First-principles data

Sn2(BF4)F3 in Pnma, (201) surface | r2SCAN+rVV10 | γ_surf: 0.20 J/m²
Sr₂Zn₂In in C2/c, No. 15, (201) surface plane | r2SCAN | γ_surf: 0.70 J/m²
TlBO2 in P41, (210) surface | r2SCAN (remark: perhaps lowered by a distortion) | γ_surf: 0.26 J/m²
KScSe₄ in P4/nbm, No. 125, (111) surface plane | r2SCAN+rVV10 | γ_surf: 0.50 J/m²
pyrochlore La₂Ir₂O₇, (110) surface plane | r2SCAN | γ_surf: 1.22 J/m²
ZnNi₂O₄ in I4₁/a, No. 88, (211) surface plane | r2SCAN | γ_surf: 1.41 J/m²
Cd3BeSe4 in I-42m, (103) surface | r2SCAN+rVV10 | γ_surf: 0.67 J/m²
B2 ScRh in Pm3̄m, No. 221, (211) surface plane | r2SCAN | γ_surf: 1.97 J/m²
HfZr₂N₄ in Pnma, No. 62, (001) surface plane | r2SCAN | γ_surf: 1.40 J/m²
Ta₂V₃Ge in P6₃/mmc, No. 194, (101̄3) surface plane | r2SCAN | γ_surf: 2.70 J/m²
MgZrIn in Amm2, (100) surface | r2SCAN | γ_surf: 1.36 J/m²
Ti5Ga3Al in P63/mcm, (10-11) surface | r2SCAN | γ_surf: 1.84 J/m²
NiV₂O₆ in P4₂/mnm, No. 136, (100) surface plane | r2SCAN+U+rVV10 | γ_surf: 0.67 J/m²
Zr₄Zn₂O in Fd3̄m, No. 227, (311) surface plane | r2SCAN | γ_surf: 1.86 J/m²
TaGeSi in P3₂12, No. 153, (112̄0) surface plane | r2SCAN | γ_surf: 1.91 J/m²
double perovskite Ca₂InTaO₆, (113̄) surface plane | r2SCAN | γ_surf: 1.39 J/m²